Computed values

compound; space group; system; functional; ΔE_f [eV]
Sc₅AgS₈; F4̄3m; point defect V(Sc)×, μ_Sc at the Sc-rich limit; DFT-r2SCAN; 7.70